According to PBEsol on r2SCAN geometries, dissolved Zn in ZrN [Fm-3m] (rich limits set by the pure elements or spontaneous vacancies, ignoring other compounds) (remark: the same calculation in r2SCAN missed its lab check) has an activation energy for N-vacancy-mediated diffusion at equilibrium under Zr-rich conditions, referenced to the most stable site of 2.91 eV and an equilibrium activation energy for diffusion by the N vacancy mechanism, relative to its most stable site (N-rich limit) of 11.46 eV.
At the PBEsol on r2SCAN geometries level, Ru solute in hexagonal NbN (niobium nitride) [P-6m2] (rich limits set by the pure elements or spontaneous vacancies, ignoring other compounds) (remark: the same calculation in r2SCAN missed its lab check; may not be converged with the cell's size; this route is in doubt) shows an activation energy for N-vacancy-mediated diffusion at equilibrium under Nb-rich conditions, referenced to the most stable site of 7.04 eV and an equilibrium activation energy for diffusion by the N vacancy mechanism, relative to its most stable site (N-rich limit) of 15.03 eV.